Computed values

r2SCAN+U run on mullite-type NdMn2O5 finished: net moment without 4f moments = 0.00 μB per formula unit
r2SCAN meta-GGA run on NbCr2P [Cmcm] finished: unscreened plasma energy of free electrons = 2.27 eV, least unscreened plasma energy over polarisations = 1.86 eV, lowest plasmon = 21.18 eV, sunlight absorbed by an opaque piece = 42 %, daylight through a 10 nm film = 20 %, width of hyperbolic range = 0.00 eV